r²SCAN predicts that orthorhombic ZrWAl [Imma] has an intensity reflection coefficient at 450 nm of 51 %, an intensity reflection coefficient at 550 nm of 57 %, an intensity reflection coefficient at 633 nm of 60 % and an intensity reflection coefficient at 650 nm of 60 %. r²SCAN gives Hf2TaAlB8 [P6/mmm] an intensity reflection coefficient at 450 nm of 52 %, an intensity reflection coefficient at 550 nm of 53 %, an intensity reflection coefficient at 633 nm of 53 % and an intensity reflection coefficient at 650 nm of 53 %. r²SCAN predicts that orthorhombic TiNb6Au [Amm2] has an intensity reflection coefficient at 450 nm of 55 %, an intensity reflection coefficient at 550 nm of 63 %, an intensity reflection coefficient at 633 nm of 66 % and an intensity reflection coefficient at 650 nm of 67 %. r²SCAN gives WCr [Pm-3m] an intensity reflection coefficient at 450 nm of 59 %, an intensity reflection coefficient at 550 nm of 58 %, an intensity reflection coefficient at 633 nm of 57 % and an intensity reflection coefficient at 650 nm of 57 %.